Calculated properties

DFT (PBEsol) run on tetragonal Rh₆CuNiAl₄ (space group I4/mmm) finished: lattice parameter a = 4.190 Å, c-axis lattice parameter = 17.61 Å, density = 9.106 g/cm^3, mean distance to the closest neighbouring atom = 2.542 Å, minimum first-shell coordination distance d_min of Al = 2.526 Å, distance from Al to its farthest first-shell neighbor = 3.047 Å
r2SCAN meta-GGA run on rhombohedral V₃Cr₃Ge₂ (space group R32), -1.6% (0001) biaxial strain finished: lattice parameter a = 6.441 Å, c-axis lattice parameter = 8.134 Å, density = 7.741 g/cm^3, mean distance to the closest neighbouring atom = 2.365 Å, minimum first-shell coordination distance d_min of Cr = 2.301 Å, distance from Cr to its farthest first-shell neighbor = 2.872 Å
DFT-LDA run on monoclinic C₆H₉N₃S₂ (space group P2₁), +2.4% (001) biaxial strain finished: computed Eg (direct) = 1.953 eV
HSEsol run on NiCu (space group Pm-3m), on the lattice of IrCu finished: DOS within ~0.2 eV of EF = 0.637 states/eV per atom, spin polarization around the Fermi energy = -62.17 %, maximum spin magnetic moment on a single atom = 0.927 μ_B
rVV10 run on trigonal Hf₄NbS₈Te₂ (space group P3m1) finished: density = 6.153 g/cm^3, mean distance to the closest neighbouring atom = 2.601 Å, lattice parameter a = 3.672 Å, c-axis lattice parameter = 30.47 Å, average Nb-site bond length (3 nearest neighbors) = 2.521 Å
DFT (PBEsol) run on trigonal Pr₂O₂S (praseodymium oxysulfide) (space group P-3m1) finished: volume per atom = 17 A^3/atom
BEEF-vdW run on BaSrFe4O8 (space group P-31m) (remark: not the ground state) finished: maximum spin magnetic moment on a single atom = 3.925 μ_B
r2SCAN meta-GGA run on PdPt2AgO6 (space group Cmmm) finished: spectral reflectance at 589 nm = 34.78 %, real refractive index (589 nm) = 3.351, absorption index k at 589 nm = 1.273, real refractive index (193 nm) = 1.539, absorption index k at 193 nm = 1.600
HSEsol+SOC run on tetragonal La₃RhTe₂ (space group I4/mmm), keeping the La₃RhSe₂ lattice finished: DOS within ~0.2 eV of EF = 0.562 states/eV per atom
r2SCAN meta-GGA run on orthorhombic GeCSn₆ (space group Cmm2) finished: density = 5.539 g/cm^3, mean distance to the closest neighbouring atom = 2.491 Å, lattice parameter a = 4.316 Å, b = 10.91 Å, c-axis lattice parameter = 10.14 Å, avg. 1NN shell distance (Sn site) = 2.721 Å
r2SCAN meta-GGA run on LiMgFeO3 (space group Imm2), -0.75% uniaxial strain along [001] (remark: doubtful) finished: hole effective mass (harmonic mean over directions) = 1.472 m0
DFT (PBEsol) run on orthorhombic Rb₂O (rubidium monoxide) (space group Pnma), keeping the K₂O lattice finished: elastic-constant Debye temperature TD = 241.1 K
r2SCAN meta-GGA run on tetragonal HfTiMoPd (space group P4mm), +1.2% (001) biaxial strain finished: volume per atom = 17 A^3/atom
PET-OMat-S (machine-learned potential) run on AgCu3Zn4 (space group P4/mmm) finished: modulus of rigidity (Hill average) = 27.35 GPa, Young's modulus (Voigt–Reuss–Hill average) = 75.47 GPa, C11 = 142.0 GPa, C12 = 67.84 GPa, C13 = 102.5 GPa, C33 = 110.2 GPa
HSEsol run on Ga3AsSb2 (space group Cm) finished: computed band-gap energy = 0.0 eV
r2SCAN meta-GGA run on rhombohedral Cr₅Ga₂C₃ (space group R-3m) finished: density = 6.892 g/cm^3, mean distance to the closest neighbouring atom = 2.090 Å, lattice parameter a = 2.870 Å, c-axis lattice parameter = 44.13 Å, avg. 1NN shell distance (Cr site) = 1.982 Å
DFT (PBEsol) run on Co2Ge (space group Pnma), -1.6% uniaxial strain along [010] finished: computed band-gap energy = 0.0 eV; vs lab value: unstrained Co2Ge (hexagonal, P63/mmc): band gap 0 eV (metallic, no gap)
r2SCAN meta-GGA run on Ga2AlBN4 (space group Pm) finished: volume per atom = 10 A^3/atom
PBEsol+D3(BJ) run on Ga4Se3S (space group Cm), +0.75% shear strain between [010] and [100] finished: hole effective mass (harmonic mean over directions) = 0.292 m0
DFT-LDA run on cubic WNiCoCu (space group F-43m) (remark: doubtful) finished: magnetization M = 0.0 μB per atom
vdW-DF-C09 run on cubic Cs₂IrF₆ (cesium hexafluoroiridate(IV)) (space group Fm-3m) finished: magnetization M = 0.1 μB per atom
optB88-vdW run on SbPbF7 (space group P-1), at 4 GPa finished: computed band-gap energy = 3.7 eV
DFT (PBEsol) run on rhombohedral InGa₆P₄As₃ (space group R3m) finished: formation energy = -0.3 eV per atom
DFT (PBEsol) run on Hf3C2Sb (space group P63/mmc), +1.5% biaxial strain in the (0001) plane, other dimensions held finished: DOS within ~0.4 eV of EF = 0.347 states/eV per atom, E_strain = 8.671 meV/atom, average in-plane stress (σxx + σyy)/2 (tensile > 0) = 5.934 GPa
HSE06 hybrid DFT run on trigonal NaAgBaFeV₂O₈ (space group P3m1), +1% (0001) biaxial strain finished: lattice parameter a = 5.582 Å, c-axis lattice parameter = 6.903 Å, density = 4.938 g/cm^3, mean distance to the closest neighbouring atom = 1.883 Å, strain component in the direction normal to (0001) = -0.723 %
WC run on tetragonal Mg₂HfPb (space group P4/mmm) finished: DOS within ~0.2 eV of EF = 0.463 states/eV per atom, mean Fermi velocity ⟨vF⟩ = 5.936 10⁵ m/s
MGGAC run on Ba2LaRuO6 (space group R-3) finished: computed band-gap energy = 1.2 eV
HSE06 hybrid DFT run on Ag2CdSiSe2Te2 (space group C2) finished: formation energy = -0.4 eV per atom
PET-OMat-S (machine-learned potential) run on orthorhombic In₂B₃As₃Sb₂ (space group Imm2) finished: volume per atom = 21 A^3/atom
optB88-vdW run on half-Heusler YNiBi, +2% (001) biaxial strain finished: minimum optical phonon frequency ω_min at the Γ point (imaginary modes negative) = 137.4 cm-1
DFT (PBEsol) run on cubic CrFeSi₂ (space group Fm-3m) finished: volume per atom = 11 A^3/atom
TM run on orthorhombic Mg₂Be₂S₃Te (space group Pmmm) finished: formation energy = -0.7 eV per atom